Computed values

compound & space group & case & theory & remark & result \\
\hline
monoclinic ZrO2 & P21/c & La on Zr's site, charge -1, atom: O with 2 Zr at 1.98 to 2.10 Å and 1 La at 2.27 Å, 2.3 Å from the defect & DFT (r2SCAN) & - & Bader charge of O (ground state) -1.29 e; change in the Bader charge of O (from the perfect crystal) 0.01 e \\
a-InGaZnO (In:Ga:Zn = 1:3:6) & - & O atom (of those within 4 Å) whose 1s level changes most at an O vacancy (charge 0) & r2SCAN with half a core hole & such values missed their lab check; a learned potential made the glass; some sites may ionize in a larger cell; some sites include a lasting rearrangement of the glass & onset of the O K-edge absorption (where the cross-section reaches 0.25 Mb, with 1 eV broadening, calibrated to ZnO's measured peak, mean over 17 sites) 531.79 eV; onset of the O K-edge absorption (where the cross-section reaches 0.25 Mb, with 1 eV broadening, calibrated to ZnO's measured peak, lowest of 17 sites) 530.51 eV; onset of the O K-edge absorption (where the cross-section reaches 0.25 Mb, with 1 eV broadening, calibrated to ZnO's measured peak, highest of 17 sites) 533.02 eV; scatter (1σ) of the onset of the O K-edge absorption (over 17 sites) 0.69 eV; onset of the O K-edge absorption (where the cross-section reaches 0.25 Mb, with 1 eV broadening, calibrated to ZnO's measured peak, mean over the 3 sites where it's bonded to 2 Ga and 1 Zn) 532.42 eV; onset of the O K-edge absorption (where the cross-section reaches 0.25 Mb, with 1 eV broadening, calibrated to ZnO's measured peak, mean over the 6 sites where it's bonded to 1 Ga and 3 Zn) 531.96 eV \\
bare W(110) & - & Si atom (in C3H9Si; bonded to 3 C, and to 3 W of the surface) of the adsorbed product of the step SiMe3(NMe2) → SiMe3* + NMe2*, coverage 0.88 per nm² & PBEsol ΔSCF on r2SCAN+rVV10 geometries & its lab check passed, but had no case like this; the product may have lower forms & core-level Si 2p3/2 binding energy (from the Fermi level, calibrated to one measured line) 99.98 eV \\
beta-Ga2O3 & - & O_{i}-O_{i} pair, charge +1, spin 1/2, about C1 symmetry, nucleus: Ga with 6 O at 1.91 to 2.04 Å, 2.02 Å from the atom with the most spin & hybrid DFT (HSE06) & this charge is never the stable one; the isotropic part lacks core polarization & principal ⁶⁹Ga hyperfine value (smallest in size) -28.6 MHz; principal ⁶⁹Ga hyperfine value (middle in size) -33.1 MHz; principal ⁶⁹Ga hyperfine value (largest in size) -33.7 MHz \\
3-atom In cluster on bare NiSi(010), in the setting Pnma, whose b is the shortest axis & - & most favorable adsorption geometry found, cluster unreacted with the surface & RPBE & the same calculation in r2SCAN+rVV10 missed its lab check; the thin slab distorts; the surface is metastable, as it has a lower form & binding energy per atom against isolated adatoms (positive if bound) -0.07 eV; energy to detach one atom as an isolated adatom -0.09 eV; binding energy per atom against free atoms (positive if bound) 2.55 eV \\
zinc-blende-type ZnO alloyed with Mg at a cation fraction of 58.3% & - & 0 GPa, Mg28Zn20O48 quasirandom supercell, single configuration & r2SCAN+rVV10 & - & effective coordination number of Zn 4.0; mean bond length of Zn 1.975 Å; effective coordination number of Mg 4.0; mean bond length of Mg 1.963 Å; effective coordination number of O 4.0; mean bond length of O 1.968 Å \\
F* on Mo(110) with 14.3 pre-adsorbed Si* per nm² & - & slab cell with a surface area of 1.12 nm² & rev-vdW-DF2 & - & shortest bond from adsorbate F to surface Si 1.63 Å \\
bare Ru(0001) versus amorphous Si2N2O with 1.7 NH2, 3.4 OH and 3.4 NH per nm² & - & initial uptake of tricarbonyl(trimethylenemethane)ruthenium with no inhibitor, p_precursor = 10 Pa & transition-state theory on rev-vdW-DF2//r2SCAN+rVV10 (no better than guessing on published processes) & this method missed its lab check on sticking probabilities; first steps on ideal surfaces, not a film's selectivity; one patch of a glass that a learned potential made; the limits are for a further step that takes 1 s or no time; the slab has a lower form; this approach missed its lab check on selectivity; uptake on Ru(0001) may be too high & lower limit of log10 of the uptake rate on Ru(0001) over that on Si2N2O (150 °C) 10.3; lower limit of log10 of the uptake rate on Ru(0001) over that on Si2N2O (250 °C) 9.3; lower limit of log10 of the uptake rate on Ru(0001) over that on Si2N2O (350 °C) 8.5; upper limit of log10 of the uptake rate on Ru(0001) over that on Si2N2O (150 °C) 15.0; upper limit of log10 of the uptake rate on Ru(0001) over that on Si2N2O (250 °C) 14.7; upper limit of log10 of the uptake rate on Ru(0001) over that on Si2N2O (350 °C) 13.0 \\
Si substituting for Ni at the coincidence interface of NiAl(110) with bcc Ta(110) & - & A = 0.70 nm² per solute, coincidence lattice of 2:3 surface meshes, azimuthal rotation 0°, Ta strained by 0.1% and 0.1% & DFT (PBEsol) & the same calculation in r2SCAN missed its lab check; an idealized interface, with no sites tried inside the Ta; a lower, rearranged form isn't counted; the conductor would break within itself first & Rice-Wang change in the work of separation per solute atom (negative if embrittling) (solute on the NiAl fracture surface) -0.07 eV \\
amorphous Al2O3 & - & reaction Al-O + HCl → Al-Cl + H-O of one molecule with one Al-O bond, at one 1.77 Å bond picked as typical, with the attacked Al bonded to 5 O, and the leaving O to 3 Al at angles of 130° and 134° to the bond & rev-vdW-DF2 on r2SCAN+rVV10 geometries & the same calculation in r2SCAN+rVV10 missed its lab check on reaction energies; a learned potential made the glass; other bonds change too; the search is unsure in glasses with a metal; the molecule falls apart with no barrier; the attacked bond doesn't fully break; counted from a lower form of the glass & reaction energy (from the free gas and the empty glass, negative if favourable) 2.60 eV \\
low-density amorphous structure of InGaZnO4 at 4.75 grams per cubic centimetre & - & In atom (bonded to 5 O at 2.08 to 2.18 Å), pristine structure from quench run 8 & LAK on r2SCAN geometries & such values missed their lab check, which had only other elements; a learned potential made the glass & quadrupole coupling C_Q of ¹¹⁵In -144 MHz \\
4H-SiC & - & Sn_{Si}, 4H, Si(h) site, neutral defects at 1×10²⁰ cm⁻³, directionally averaged & PBEsol (partly with r2SCAN force constants) + T-matrix and Boltzmann transport & the same calculation in r2SCAN missed its lab check; from a small supercell, whose images affect the defect strongly & reduction of the lattice thermal conductivity at 300 K 63 %; added thermal resistivity at 300 K 4.0 m K/kW \\
F loss from SiF4* to give SiF3* and F* on the Si-terminated (112) facet of tetragonal-phase MoSi2 already covered by 14.5 F adatoms per nm² & - & slab cell with a surface area of 1.24 nm² & harmonic transition-state theory on RPBE//rev-vdW-DF2 & the surface itself rearranges; the layer rearranges into a higher form than its reference, and a lower one may exist; an adsorbed state may be short-lived; the layer has a lower arrangement that the search missed; counts from the reactant's rearranged layer; the top may be too high, as its layer is in a higher form than the reactant's; may include a further rebuilding of the surface; only an estimate, as no saddle converged & log10 of the backward rate constant in s⁻¹ (300 °C, per site at unit coverages) -8.1 \\
low quartz (SiO2) & - & O_{i}-O_{i} pair, charge-state-specific ground-state geometry & hybrid DFT (HSE06) & not checked against measurements & transition level above valence band (-1/-2) 5.23 eV; pressure coefficient of the transition level's height above the valence band (-1/-2) -39 meV/GPa; pressure coefficient of the transition level's depth below the conduction band (-1/-2) 144 meV/GPa \\
β-Si3N4 & - & Sb_{N}, 3-fold Si-coordinated N site, mean distance 1.74 Å, total magnetic moment 1 μB for q = +3 and 0 μB for q = +2, metastable configuration for q = +2 & DD-r2SCAN & it has rearranged away from the named sites; such values missed their lab check & emission width at 0 K (electron capture at charge +3) 0.53 eV \\
monoclinic HfO2 & - & P_{Hf}, total magnetic moment 0 μB for q = +1 and 1 μB for q = 0, metastable configuration at q = +1 & hybrid DFT (HSE06) & one charge is never the lowest (negative U); the carrier changes its orbital on the way; one vibration describes it poorly; the host also self-traps holes; such barriers missed their lab check, and real ones can be far lower & classical capture barrier from the configuration-coordinate curves (hole capture at charge 0) 0.16 eV \\